Computed values

lithium iron arsenide (LiFeAs) (space group P4/nmm, tetragonal); r²SCAN; theoretical density 4.84 g cm⁻³; energy of cohesion 3.53 eV atom⁻¹; density of states at the Fermi level 0.076 per eV per atom
Ag3BO3-II (space group R-3c); r²SCAN; theoretical density 6.25 g cm⁻³; energy of cohesion 4.32 eV atom⁻¹
V2SiO5 (space group Fddd, orthorhombic); r2SCAN+U; theoretical density 3.88 g cm⁻³
Nb3Bi (space group Pm-3n); r²SCAN; theoretical density 10.56 g cm⁻³; signed distance to the hull of all other phases (positive above) -23 meV atom⁻¹; energy of cohesion 5.44 eV atom⁻¹; density of states at the Fermi level 0.31 per eV per atom
potassium hexabromoplatinate(IV) (K2PtBr6) (space group P21/c, monoclinic); PBE; theoretical density 4.18 g cm⁻³; signed distance to the hull of all other phases (positive above) -75 meV atom⁻¹; energy of cohesion 2.74 eV atom⁻¹; vs measured: K2PtBr6 (Fm-3m): density = 4.66 g/cm³
OsIF5 (space group C2/m); r²SCAN; theoretical density 5.08 g cm⁻³; signed distance to the hull of all other phases (positive above) 53 meV atom⁻¹; energy of cohesion 3.58 eV atom⁻¹
Cu2CoI4 (space group P-42m, tetragonal); r2SCAN+U+rVV10; theoretical density 5.47 g cm⁻³; signed distance to the hull of all other phases (positive above) 8 meV atom⁻¹
MoB3P5 (space group P3m1); r²SCAN; theoretical density 3.97 g cm⁻³; signed distance to the hull of all other phases (positive above) 36 meV atom⁻¹; energy of cohesion 5.04 eV atom⁻¹
CaC2 (space group C2/m); r²SCAN; theoretical density 2.19 g cm⁻³; signed distance to the hull of all other phases (positive above) 107 meV atom⁻¹; energy of cohesion 5.90 eV atom⁻¹; vs measured: CaC2 (C11 tetragonal, I4/mmm): density = 2.22 g/cm³
Ni6Ge2Si (space group P-62m); r²SCAN; theoretical density 8.40 g cm⁻³; signed distance to the hull of all other phases (positive above) -13 meV atom⁻¹; energy of cohesion 4.85 eV atom⁻¹; density of states at the Fermi level 0.26 per eV per atom
Sc3Au4Zn2 (space group Amm2, orthorhombic); r²SCAN; theoretical density 10.58 g cm⁻³; signed distance to the hull of all other phases (positive above) 11 meV atom⁻¹; energy of cohesion 3.90 eV atom⁻¹; density of states at the Fermi level 0.69 per eV per atom
BaSrGeO4 (space group Pnma, orthorhombic); r²SCAN; theoretical density 5.46 g cm⁻³; signed distance to the hull of all other phases (positive above) 6 meV atom⁻¹; energy of cohesion 5.46 eV atom⁻¹
hexagonal Li3P (space group P63/mmc); PBE; theoretical density 1.47 g cm⁻³; signed distance to the hull of all other phases (positive above) -109 meV atom⁻¹; energy of cohesion 2.80 eV atom⁻¹; vs measured: density = 1.43 g/cm³ (Na3As type, 298 K)
Lu2MgB4O10 (space group P21/c, monoclinic); r²SCAN; theoretical density 6.43 g cm⁻³; signed distance to the hull of all other phases (positive above) -8 meV atom⁻¹; energy of cohesion 6.84 eV atom⁻¹
scheelite-type potassium perruthenate; r²SCAN; theoretical density 3.37 g cm⁻³; signed distance to the hull of all other phases (positive above) -19 meV atom⁻¹; energy of cohesion 4.31 eV atom⁻¹; vs measured: density = 3.32 g/cm³
PaHfTe4 (space group P2/m, monoclinic); r2SCAN+rVV10; theoretical density 7.56 g cm⁻³; signed distance to the hull of all other phases (positive above) 55 meV atom⁻¹; energy of cohesion 4.88 eV atom⁻¹; density of states at the Fermi level 0.36 per eV per atom